the gas-phase dissociative ionization e⁻ + RhH(OAc)2 → RhH(OAc)⁺ + OAc + 2 e⁻
functional: ωB97M-V//ωB97X-D3(BJ)
remark: not checked against measurements
thermochemical threshold energy at 0 K: 12.03 eV

gas-phase dissociative electron attachment e⁻ + C3H6 → allyl⁻ + H, parent molecule: propene, allyl: allyl radical
functional: r2SCAN-D4//ωB97X-D3(BJ)
remark: not checked against measurements
thermochemical threshold energy at 0 K: 3.09 eV

gas-phase dissociative electron attachment e⁻ + SnMe2Br → SnMe2 + Br⁻
functional: r2SCAN-D4//ωB97X-D3(BJ)
remark: not checked against measurements
thermochemical threshold energy at 0 K: -0.65 eV

the gas-phase ion-pair formation e⁻ + ZrCl4(OH2) → ZrCl3(OH2)⁺ + Cl⁻ + e⁻
functional: r2SCAN-D4//ωB97X-D3(BJ)
remark: not checked against measurements
thermochemical threshold energy at 0 K: 7.60 eV

process SiH$_2$F$_2$(g) + e⁻ → SiH$_2$F(g) + F⁺(g) + 2e⁻
functional: ωB97M-V//ωB97X-D3(BJ)
remark: not checked against measurements
thermochemical threshold energy at 0 K: 24.25 eV

dissociative (e,2e) reaction of gas-phase Ta(SiCl$_3$)Cl$_4$ leading to atomic Cl and rearranged Ta(SiCl$_3$)Cl$_3$⁺
functional: ωB97M-V//ωB97X-D3(BJ)
remark: not checked against measurements
thermochemical threshold energy at 0 K: 11.03 eV

gas-phase dissociative electron attachment e⁻ + BMe(OiPr) → BMe + OiPr⁻
functional: r2SCAN-D4//ωB97X-D3(BJ)
remark: not checked against measurements
thermochemical threshold energy at 0 K: 3.29 eV

the gas-phase dissociative electron attachment e⁻ + BF(NH3) → B(NH3) + F⁻
functional: B2GP-PLYP-D3(BJ)//ωB97X-D3(BJ)
remark: not checked against measurements
thermochemical threshold energy at 0 K: 3.89 eV

gas-phase dissociative electron attachment e⁻ + BHMe → BH⁻ + CH3
functional: B2GP-PLYP-D3(BJ)//ωB97X-D3(BJ)
remark: not checked against measurements
thermochemical threshold energy at 0 K: 3.49 eV

the gas-phase dissociative electron attachment e⁻ + HfCl3(OPh) → HfCl3 + OPh⁻
functional: PBE0-D3(BJ)//ωB97X-D3(BJ)
remark: not checked against measurements
thermochemical threshold energy at 0 K: 2.32 eV

the gas-phase ion-pair formation e⁻ + VBr2 → VBr⁺ + Br⁻ + e⁻
functional: CCSD(T)//ωB97X-D3(BJ)
remark: not checked against measurements
thermochemical threshold energy at 0 K: 8.36 eV

formation of the TiF$_2$(OH)⁺/OH⁻ ion pair in electron collisions with free TiF$_2$(OH)$_2$ molecules
functional: PBE0-D3(BJ)//ωB97X-D3(BJ)
remark: not checked against measurements
thermochemical threshold energy at 0 K: 11.45 eV